Calculated properties

* PdNiGe (P4/nmm, tetragonal), Si-for-Ge substitution (Si$_{Ge}$), 1 in 8: r²SCAN+SOC DOS near E$_{F}$ (about ±0.4 eV) 0.208 states/eV per atom
* Pd$_{15}$AgSn$_{4}$ (P4/mmm, tetragonal), neutral Sn vacancy (V$_{Sn}$) (site 1 of 2), 40-atom cell: PBEsol DOS near E$_{F}$ (about ±0.4 eV) 0.709 states/eV per atom
* RuRh$_{2}$NiAl$_{4}$ (Amm2, orthorhombic), Co-for-Ni substitution (Co$_{Ni}$), 1 in 4: SOGGA DOS near E$_{F}$ (about ±0.4 eV) 0.282 states/eV per atom
* ScCoFeGe$_{2}$ (I-4m2, tetragonal): SevenNet-l3i5 (machine-learned potential) shear modulus (VRH average) 33.63 GPa, VRH Young's modulus 92.71 GPa, single-crystal elastic constant C11 149.6 GPa, single-crystal elastic constant C12 113.7 GPa, single-crystal elastic constant C13 111.0 GPa, single-crystal elastic constant C33 177.7 GPa
* Rh$_{2}$Ni$_{3}$ (R-3m, rhombohedral): HSE06 net spin moment 0.76 μB/atom
* In6Ga2Bi (C2/m), (100) surface, 9.6 Å film: HISS+SOC (remark: doubtful) DOS near E$_{F}$ (about ±0.2 eV) 0.360 states/eV per atom
* Ag$_{2}$ZnIn (100) surface (I4/mmm, tetragonal), 8.3 Å film: PBEsol surface formation energy 0.91 J/m2
* Ba$_{3}$As (R-3m, rhombohedral): MS-PBEl (remark: doubtful: it includes the strain energy of another functional's geometry) formation energy per atom -0.69 eV per atom
* Nb$_{6}$MnRh (Pm-3, cubic): HSEsol DOS near E$_{F}$ (about ±0.4 eV) 0.579 states/eV per atom
* Ti$_{2}$Ni$_{3}$Si$_{4}$ (11-20) surface (P-3m1, trigonal), 7.6 Å film: PET-OMat-S (machine-learned potential) surface formation energy 1.64 J/m2
* Zr$_{2}$Nb$_{2}$Pd (I4/mmm, tetragonal): PBEsol DOS near E$_{F}$ (about ±0.4 eV) 0.888 states/eV per atom
* Mn$_{2}$Ga$_{2}$Ge (10-10) surface (P-3m1, trigonal), 7.1 Å film: PET-OMat-S (machine-learned potential) surface formation energy 1.33 J/m2
* La$_{4}$Pd$_{2}$Sn$_{5}$ (C2/m, monoclinic): PBEsol B$_{0}$ 72 GPa
* SnSi4C5 (Cm): r²SCAN a-axis lattice constant 10.53 angstrom, b-axis lattice constant 3.168 angstrom, c-axis lattice parameter 7.787 angstrom
* cubic perovskite SrFeO3 (Pm-3m), Hf substituting for Fe, 1 in 7: r²SCAN a-axis lattice constant 3.876 angstrom, average nearest-neighbor distance at the 6-coordinate dopant site 2.036 angstrom, relative change in volume per atom 3.884 %
* Hf$_{3}$FeRh$_{2}$ (101) surface (P4/mmm, tetragonal), 11.9 Å film: LDA net spin moment 0.03 μB/atom
* Y$_{2}$Au$_{2}$Si$_{3}$ (P2$_{1}$/m, monoclinic), neutral Si vacancy (V$_{Si}$) (6-fold site), 28-atom cell, from the pure elements: PBEsol formation energy 1.11 eV
* Ti$_{6}$O (010) surface (Cmmm, orthorhombic), 4.1 Å film: r²SCAN vacuum work function 3.58 eV
* UPb$_{2}$TeO$_{8}$ (P2$_{1}$/c, monoclinic): MACE-MPA-0 (machine-learned potential) formation energy per atom -2.00 eV per atom
* artroeite (H$_{2}$PbAlO$_{2}$F$_{3}$): r²SCAN theoretical E$_{g}$ 5.05 eV
* Pd$_{2}$AgCu$_{3}$ (101) surface (P4/mmm, tetragonal), 11.4 Å film: HSE06 DOS near E$_{F}$ (about ±0.2 eV) 0.195 states/eV per atom
* BeTlCl$_{3}$ (110) surface (C2/m, monoclinic), 13.6 Å film: vdW-DF2 CBM depth below vacuum 3.07 eV
* Ag2AlAsS4 (P1), Ge substituting for As, 1 in 4: HSE06 (remark: doubtful) theoretical largest energy gap near the Fermi level 0.618 eV
* MgPtIn (I4mm, tetragonal): BEEF-vdW DOS near E$_{F}$ (about ±0.2 eV) 0.299 states/eV per atom, mean carrier speed at the Fermi energy 8.846 10⁵ m/s
* Cd$_{6}$HgS$_{4}$Se$_{3}$ (R3m, rhombohedral), neutral native S interstitial (S$_{i}$), 42-atom cell, from the pure elements: rSCAN (remark: doubtful: it includes the strain energy of another functional's geometry) formation energy 1.32 eV
* beta-ZrSi (Cmcm), In substituting for Si, 1 in 12: r²SCAN a-axis lattice constant 3.792 angstrom, b-axis lattice constant 10.04 angstrom, c-axis lattice parameter 3.796 angstrom, average nearest-neighbor distance at the 9-coordinate dopant site 2.829 angstrom, relative change in volume per atom 2.581 %
* Ti$_{3}$SiO (110) surface (Cmcm, orthorhombic), 6.0 Å film: r²SCAN surface formation energy 2.14 J/m2
* InAgCu6Ni4Sn4 (C2/m): OFR2 DOS near E$_{F}$ (about ±0.4 eV) 0.358 states/eV per atom
* Cs$_{2}$TlMnCl$_{6}$ (Fm-3m, cubic), neutral Mn vacancy (V$_{Mn}$), 40-atom cell, from the pure elements: HSE06 (remark: doubtful: it includes the strain energy of another functional's geometry) formation energy 2.02 eV
* Sr$_{2}$Cu$_{4}$SnGe$_{3}$ (P-4m2, tetragonal), neutral Cu on the Sn site (Cu$_{Sn}$), 40-atom cell, from the pure elements: r²SCAN formation energy 0.55 eV
* La$_{2}$Pt$_{2}$In (P4/mbm, tetragonal): HSE03 DOS near E$_{F}$ (about ±0.4 eV) 0.534 states/eV per atom
* V$_{2}$WNi (P4/mmm, tetragonal): HSE12 theoretical E$_{g}$ 0.00 eV